DFT results

crystal  symmetry  functional  result
C14H10Ag2N2O9  C2/c  r²SCAN+rVV10  electron effective mass along b 1.2 mₑ; conduction-band effective mass at 2° from the c axis 6.7 mₑ
Cs2FeTe2  Ibam  r²SCAN+rVV10  electron m* (∥ c) 3.6 mₑ
CaP4  P21/c  r2SCAN meta-GGA  electron effective mass me* at 17° to [101] 0.36 mₑ; electron effective mass along b 1.6 mₑ; electron effective mass along [10−1] 3.2 mₑ
C2H5Cl3O  Pca21  r²SCAN+rVV10  electron m* (∥ c) 7.9 mₑ; electron effective mass me* along the a direction 26 mₑ; electron effective mass along b 35 mₑ
BN3Sr3  P4/mmm  r2SCAN meta-GGA  me* (∥ ab) 0.48 mₑ; electron m* (∥ c) 0.22 mₑ
In6O12Po  R-3  r2SCAN meta-GGA  me* (∥ ab) 0.20 mₑ; electron m* (∥ c) 0.24 mₑ
As3Ba8Br4Rh  R-3m  r²SCAN+rVV10  me* (∥ ab) 1.3 mₑ; electron m* (∥ c) 1.0 mₑ
F3OOs  Cmcm  r²SCAN+rVV10  electron m* (∥ c) 0.23 mₑ; electron effective mass along b 2.3 mₑ
CeNbN3  P21/m  r2SCAN meta-GGA  electron m* (∥ c) 4.5 mₑ; electron effective mass along b 16 mₑ; effective electron mass along a* 29 mₑ
ZnSnGe2O6  C2/c  r2SCAN meta-GGA  conduction-band effective mass at 3° from the c axis 0.54 mₑ; electron effective mass along b 1.7 mₑ; mn* at 3° to the bc-plane normal 2.9 mₑ
Br4Rb2Sn  Cmmm  r²SCAN+rVV10  electron m* (∥ c) 0.31 mₑ; electron effective mass me* along the a direction 4.6 mₑ; electron effective mass along b 14 mₑ
C7H6AgNO2  Pna21  r²SCAN+rVV10  electron effective mass along b 6.8 mₑ; electron m* (∥ c) 9.6 mₑ; electron effective mass me* along the a direction 17 mₑ
C16H13BN2  P21  r²SCAN+rVV10  electron effective mass me* at 2° to [101] 1.5 mₑ; electron effective mass along b 2.3 mₑ; electron effective mass me* at 2° to [10−1] 26 mₑ
Sr2ScNpO6  P21/c  r2SCAN meta-GGA  electron effective mass along b 9.8 mₑ; mn* at 18° to the bc-plane normal 11 mₑ
IrSe4Ta  Pmn21  r²SCAN+rVV10  electron effective mass me* along the a direction 0.35 mₑ; electron effective mass along b 5.3 mₑ; electron m* (∥ c) 17 mₑ
Ho2LiO4Rb  Cmcm  r2SCAN meta-GGA  electron effective mass me* along the a direction 0.42 mₑ; electron effective mass along b 0.96 mₑ; electron m* (∥ c) 1.4 mₑ